Q: What does r2SCAN give for P substituting for Ge (site 1 of 8) in SnGe8Si3 in P3m1 (1 in 32)?
A: The unit-cell edge length a is 4.013 Å, the length of lattice vector c is 19.79 Å, the average distance from the impurity site to the 4 nearest atoms is 2.416 Å and the ΔV_atom/V_atom is -0.163 %.

Task: estimate the HSE06 result for a neutral Au vacancy in AuSnSb in P3m1 (27-atom cell).
Answer: D(E) averaged from about 0.4 eV below to about 0.4 eV above EF 0.459 states/eV per atom

Task: estimate the MS-B86bl result for the (100) orthorhombic Pt2GeSn surface in Pmmn, no. 59 (7.9 Å thick film) (remark: doubtful: it includes the strain energy of another functional's geometry).
Answer: surface energy γ 1.1 J/m2

Q: What does HSE06 give for a Cd atom occupying a Sb lattice site (CdSb) (next to 6 Te) in trigonal GeSb4STe6 in P-3m1, no. 164 (site fraction 1/16) (remark: doubtful: it includes the strain energy of another functional's geometry)?
A: The energy of substitution is -0.3 eV.

Task: estimate the HSE06 result for a neutral In-on-As antisite (site 1 of 3) in In5Al2PAs6 in I-4m2 (28-atom cell).
Answer: calculated E_LUMO − E_HOMO 0.000 eV

Task: estimate the r²SCAN+rVV10 result for a neutral Sn interstitial in Ni7Sn8 in P2/m (30-atom cell, Ni-rich).
Answer: formation enthalpy 2.7 eV

Task: estimate the HSE06 result for the (10-10) hexagonal Al3Pd2Sc3Si surface in P-62m, no. 189 (12.2 Å thick film).
Answer: work function φ 3.5 eV

Task: estimate the r2SCAN result for neutral Ge on the Te site (GeTe) in cubic PdGeTe in P2_13, no. 198 (cell size N_atoms = 24).
Answer: average outward relaxation of the first-neighbor shell around the defect -0.112 Å and largest displacement magnitude among host-lattice atoms 0.148 Å

Q: What does SevenNet-0 (machine-learned potential) give for a neutral Ti vacancy (14-fold site) in Ti3MnPd4 in P4/mmm (32-atom cell, from the pure elements)?
A: The formation enthalpy is 2.8 eV.

Task: estimate the N12 result for the neutral Ni vacancy (VNi) (site 4 of 4) in tetragonal Ni9TiSb2 in P4/mmm, no. 123 (pure-element reservoirs, 48-atom supercell) (remark: doubtful: it includes the strain energy of another functional's geometry).
Answer: formation enthalpy 1.7 eV

Task: estimate the r2SCAN result for tetragonal BaGeAs2 in I-42d, no. 122.
Answer: formation energy from the elements -0.7 eV atom⁻¹

Q: What does MACE-MPA-0 (machine-learned potential) give for a Pd atom occupying an In lattice site (PdIn) in α′-InAg3 (site fraction 1/8)?
A: The energy of substitution is -0.1 eV.

Q: What does r²SCAN+rVV10 give for the (100) surface of CoPt3 in I4/mmm (5.7 Å film)?
A: The D(E) averaged from about 0.2 eV below to about 0.2 eV above EF is 0.997 states/eV per atom and the largest single-site spin moment (m_max) is 2.342 Bohr magnetons.

Task: estimate the r2SCAN result for orthorhombic Rh5Co3Cr in Imm2, no. 44 (remark: doubtful: the cells may be in different spin or electronic states, so their differences needn't come from the stated change).
Answer: spin polarization near the Fermi level -0.38 %, largest single-site spin moment (m_max) 2.276 Bohr magnetons and mixing enthalpy with respect to I4/mmm CrRh8 and I4/mmm CrCo8 39.42 meV/atom

Task: estimate the PBEsol result for tetragonal NbTi4N4 in I4/m, no. 87.
Answer: frequency of the lowest Γ-point optical mode (negative values denote imaginary frequencies) 204.0 cm⁻¹

Q: What does DD-RSH-CAM give for neutral Zn on the Cd site (ZnCd) (site 1 of 2) in monoclinic Zn3Cd2MgO6 in Pm, no. 6 (cell size N_atoms = 24)?
A: The calculated largest energy gap near the Fermi level is 3.050 eV and the calculated E_LUMO − E_HOMO is 3.050 eV.

Q: What does r2SCAN give for the neutral Te vacancy (VTe) in rhombohedral YLaSbTe in R3m, no. 160 (pure-element reservoirs, 28-atom supercell)?
A: The formation enthalpy is 4.4 eV.

Q: What does r2SCAN give for the (110) surface of ScCoPdAl in F-43m (6.5 Å film) (remark: doubtful)?
A: The work function φ is 4.0 eV.

Q: What does PBEsol give for orthorhombic Al4PtCu7Ru2 in Amm2, no. 38?
A: The calculated bandgap is 0.0 eV.

Task: estimate the PBEsol result for tetragonal PbHg2BeS4 in P-42m, no. 111.
Answer: photon energy at which the absorption coefficient reaches 10 μm⁻¹ 1.551 eV, reflectivity at 589 nm 33.07 %, refractive index n (λ = 589 nm) 3.586, extinction coefficient at 589 nm 0.633, refractive index n (λ = 193 nm) 1.719 and extinction coefficient at 193 nm 1.709

Task: estimate the r²SCAN+rVV10 result for a Mo atom occupying a Cr lattice site (MoCr) in monoclinic CrPO5 in Cc, no. 9 (site fraction 1/4).
Answer: calculated E_LUMO − E_HOMO 0.448 eV

Task: estimate the AM05 result for the neutral As vacancy (VAs) in orthorhombic Ga3InP3As in Amm2, no. 38 (cell size N_atoms = 32) (remark: doubtful: the moment doesn't fit the electron count, so bands are partly filled on this k-mesh).
Answer: net μ_spin per cell 0.596 Bohr magnetons and largest single-site spin moment (m_max) 0.073 Bohr magnetons

Q: What does r²SCAN+rVV10 give for an Y atom occupying a Sr lattice site (YSr) in tetragonal strontium titanium oxide (site fraction 1/8)?
A: The energy of substitution is -0.4 eV.

Task: estimate the MS-B86bl result for the (10-10) trigonal In2Pd4Ti3 surface in P-3m1, no. 164 (7.7 Å thick film) (remark: doubtful: it includes the strain energy of another functional's geometry).
Answer: surface energy γ 1.5 J/m2